| crystal | symmetry | functional | result |
|---|---|---|---|
| SrPt3O4 | No. 223 | r2SCAN | per-atom electron population of the occupied Pt(5d) states 8.4; Pt 5d-band center vs. EF (occupied states) -3.55 eV; per-atom electron population of the occupied O(2p) states 5.0; O 2p-band center vs. EF (occupied states) -5.88 eV |
| Ti4Nb2Zn3C3 | No. 15 | r2SCAN | per-atom electron population of the occupied Ti(3d) states 2.9; Ti 3d-band center vs. EF (occupied states) -2.27 eV; per-atom electron population of the occupied Nb(4d) states 4.2; Nb 4d-band center vs. EF (occupied states) -2.70 eV; per-atom electron population of the occupied Zn(3d) states 9.9; Zn 3d-band center vs. EF (occupied states) -6.97 eV |
| HfNi5Si | P4/mmm | r2SCAN | per-atom electron population of the occupied Hf(5d) states 3.2; Hf 5d-band center vs. EF (occupied states) -3.49 eV; per-atom electron population of the occupied Ni(3d) states 8.9; Ni 3d-band center vs. EF (occupied states) -2.51 eV; per-atom electron population of the occupied Si(3p) states 3.2; Si 3p-band center vs. EF (occupied states) -4.69 eV |
| HfFeIr4Zn2 | No. 123 | r2SCAN | per-atom electron population of the occupied Hf(5d) states 3.2; Hf 5d-band center vs. EF (occupied states) -3.46 eV; per-atom electron population of the occupied Fe(3d) states 6.4; Fe 3d-band center vs. EF (occupied states) -3.82 eV; per-atom electron population of the occupied Ir(5d) states 8.2; Ir 5d-band center vs. EF (occupied states) -2.90 eV |
| BaY(PO4)2 | No. 12 | r2SCAN | per-atom electron population of the occupied O(2p) states 5.0; barycentre of the filled part of the O 2p band referenced to the valence band edge Ev -2.56 eV |
| TiVSi | No. 62 | r2SCAN | per-atom electron population of the occupied Ti(3d) states 3.0; Ti 3d-band center vs. EF (occupied states) -1.53 eV; per-atom electron population of the occupied V(3d) states 4.0; V 3d-band center vs. EF (occupied states) -1.39 eV; per-atom electron population of the occupied Si(3p) states 3.1; Si 3p-band center vs. EF (occupied states) -3.04 eV |
| Mg5Cu3 | P4/mmm | r2SCAN | per-atom electron population of the occupied Cu(3d) states 9.9; Cu 3d-band center vs. EF (occupied states) -3.26 eV |
| NaLaCr2O8 | I-4m2 | r2SCAN | per-atom electron population of the occupied La(5d) states 1.0; barycentre of the filled part of the La 5d band referenced to the valence band edge Ev -2.61 eV; per-atom electron population of the occupied La(4f) states 0.2; barycentre of the filled part of the La 4f band referenced to the valence band edge Ev -1.58 eV; per-atom electron population of the occupied Cr(3d) states 3.9; barycentre of the filled part of the Cr 3d band referenced to the valence band edge Ev -3.50 eV |
| C30H38N6O2 | P-1 | r²SCAN+rVV10 | per-atom electron population of the occupied N(2p) states 3.3; barycentre of the filled part of the N 2p band referenced to the valence band edge Ev -4.73 eV |
| RbHg3Cl7 | C2/m | r²SCAN+rVV10 | per-atom electron population of the occupied Rb(4p) states 6.0; barycentre of the filled part of the Rb 4p band referenced to the valence band edge Ev -8.82 eV; per-atom electron population of the occupied Hg(5d) states 9.9; barycentre of the filled part of the Hg 5d band referenced to the valence band edge Ev -5.43 eV; per-atom electron population of the occupied Cl(3p) states 5.6; barycentre of the filled part of the Cl 3p band referenced to the valence band edge Ev -1.69 eV |
| Sc3IrCu2Al3 | No. 189 | r2SCAN | per-atom electron population of the occupied Sc(3d) states 1.8; Sc 3d-band center vs. EF (occupied states) -1.80 eV; per-atom electron population of the occupied Ir(5d) states 8.1; Ir 5d-band center vs. EF (occupied states) -3.10 eV; per-atom electron population of the occupied Cu(3d) states 9.7; Cu 3d-band center vs. EF (occupied states) -3.48 eV |
| Sc4PtZn3 | No. 123 | r2SCAN | per-atom electron population of the occupied Sc(3d) states 2.1; Sc 3d-band center vs. EF (occupied states) -1.90 eV; per-atom electron population of the occupied Pt(5d) states 9.0; Pt 5d-band center vs. EF (occupied states) -3.90 eV; per-atom electron population of the occupied Zn(3d) states 9.9; Zn 3d-band center vs. EF (occupied states) -7.25 eV |
| AgZn5Al4 | No. 12 | r2SCAN | per-atom electron population of the occupied Ag(4d) states 9.8; Ag 4d-band center vs. EF (occupied states) -5.90 eV; per-atom electron population of the occupied Zn(3d) states 10; Zn 3d-band center vs. EF (occupied states) -7.93 eV; per-atom electron population of the occupied Al(3p) states 2.7; Al 3p-band center vs. EF (occupied states) -4.38 eV |
| Na21Ba14CaN6 | C2/m | r2SCAN | per-atom electron population of the occupied Ba(5p) states 6.0; Ba 5p-band center vs. EF (occupied states) -14.09 eV; per-atom electron population of the occupied N(2p) states 4.7; N 2p-band center vs. EF (occupied states) -2.00 eV |
| C15H15BrO3 | No. 4 | r²SCAN+rVV10 | per-atom electron population of the occupied Br(4p) states 5.0; barycentre of the filled part of the Br 4p band referenced to the valence band edge Ev -2.16 eV |
| YNi2Ga5 | No. 71 | r2SCAN | per-atom electron population of the occupied Y(4d) states 2.0; Y 4d-band center vs. EF (occupied states) -2.72 eV; per-atom electron population of the occupied Ni(3d) states 8.9; Ni 3d-band center vs. EF (occupied states) -2.38 eV; per-atom electron population of the occupied Ga(4s) states 1.1; Ga 4s-band center vs. EF (occupied states) -6.98 eV |
| VMoP2 | Imm2 | r2SCAN | per-atom electron population of the occupied V(3d) states 4.1; V 3d-band center vs. EF (occupied states) -2.51 eV; per-atom electron population of the occupied Mo(4d) states 5.5; Mo 4d-band center vs. EF (occupied states) -3.35 eV; per-atom electron population of the occupied P(3p) states 3.5; P 3p-band center vs. EF (occupied states) -4.62 eV |
| Fr5InCl6 | No. 12 | r²SCAN+rVV10 | per-atom electron population of the occupied In(5s) states 1.9; barycentre of the filled part of the In 5s band referenced to the valence band edge Ev -1.87 eV; per-atom electron population of the occupied In(5p) states 0.7; per-atom electron population of the occupied Cl(3p) states 5.7; barycentre of the filled part of the Cl 3p band referenced to the valence band edge Ev -1.67 eV |
| NOClF4 | No. 108 | r²SCAN+rVV10 | per-atom electron population of the occupied N(2p) states 2.4; barycentre of the filled part of the N 2p band referenced to the valence band edge Ev -8.17 eV; per-atom electron population of the occupied Cl(3p) states 3.4; barycentre of the filled part of the Cl 3p band referenced to the valence band edge Ev -4.44 eV; per-atom electron population of the occupied O(2p) states 3.8; barycentre of the filled part of the O 2p band referenced to the valence band edge Ev -8.93 eV |
| LaNiZnN | No. 129 | r2SCAN | per-atom electron population of the occupied La(5d) states 1.7; La 5d-band center vs. EF (occupied states) -2.68 eV; per-atom electron population of the occupied La(4f) states 0.2; La 4f-band center vs. EF (occupied states) -2.22 eV; per-atom electron population of the occupied Ni(3d) states 8.9; Ni 3d-band center vs. EF (occupied states) -1.90 eV |
| Eu3Ir2H12 | No. 164 | r2SCAN | per-atom electron population of the occupied H(1s) states 1.1; barycentre of the filled part of the H 1s band referenced to the valence band edge Ev -5.68 eV |
| LaSc2Zr | P4/mmm | r2SCAN | per-atom electron population of the occupied La(5d) states 2.7; La 5d-band center vs. EF (occupied states) -0.98 eV; per-atom electron population of the occupied La(4f) states 0.1; La 4f-band center vs. EF (occupied states) -0.53 eV; per-atom electron population of the occupied Sc(3d) states 1.7; Sc 3d-band center vs. EF (occupied states) -0.83 eV |
| Zr2AgAl | No. 139 | r2SCAN | per-atom electron population of the occupied Zr(4d) states 3.2; Zr 4d-band center vs. EF (occupied states) -1.57 eV; per-atom electron population of the occupied Ag(4d) states 9.7; Ag 4d-band center vs. EF (occupied states) -5.27 eV; per-atom electron population of the occupied Al(3p) states 2.5; Al 3p-band center vs. EF (occupied states) -2.27 eV |
| LaCu2SiP | No. 107 | r2SCAN | per-atom electron population of the occupied Si(3p) states 3.1; Si 3p-band center vs. EF (occupied states) -3.78 eV; per-atom electron population of the occupied P(3p) states 3.8; P 3p-band center vs. EF (occupied states) -4.49 eV |